| crystal | case | theory | remark | result |
|---|---|---|---|---|
| gaseous AlBrI2 | name: bromodiiodoaluminium | ωB97M-V//ωB97X-D3(BJ) | - | ΔE for cation relaxation from the neutral equilibrium structure -0.49 eV; energy change of the anion on relaxation from the neutral geometry -1.26 eV |
| gaseous Hf(OMe)3 | name: trimethoxohafnium | ωB97M-V//ωB97X-D3(BJ) | - | ΔE for cation relaxation from the neutral equilibrium structure -0.29 eV; energy change of the anion on relaxation from the neutral geometry 0.00 eV |
| gaseous InMe(NEtMe) | name: (ethylmethylamido)(methyl)indium | ωB97M-V//ωB97X-D3(BJ) | - | ΔE for cation relaxation from the neutral equilibrium structure -1.27 eV; energy change of the anion on relaxation from the neutral geometry -0.44 eV |
| gaseous Rh(acac) | name: (acetylacetonato)rhodium | ωB97M-V//ωB97X-D3(BJ) | a ground state's spin is unsure; spin-contaminated | ΔE for cation relaxation from the neutral equilibrium structure -0.15 eV; energy change of the anion on relaxation from the neutral geometry -0.20 eV |
| gaseous Fe(CO)3(NMe3) | name: tricarbonyl(trimethylamine)iron | ωB97M-V//ωB97X-D3(BJ) | a ground state's spin is unsure | ΔE for cation relaxation from the neutral equilibrium structure -0.70 eV |
| gaseous Zn(allyl)Me | name: (allyl)(methyl)zinc | ωB97M-V//ωB97X-D3(BJ) | - | ΔE for cation relaxation from the neutral equilibrium structure -0.49 eV |
| gaseous Si(SiMe3)F3 | name: trifluoro(trimethylsilyl)silane | ωB97M-V//ωB97X-D3(BJ) | - | ΔE for cation relaxation from the neutral equilibrium structure -1.01 eV |
| gaseous CoO(OH)2 | name: dihydroxooxocobalt | ωB97M-V//ωB97X-D3(BJ) | spin-contaminated | change in cation energy upon geometry optimization from the neutral structure (cation rearranges) -1.28 eV |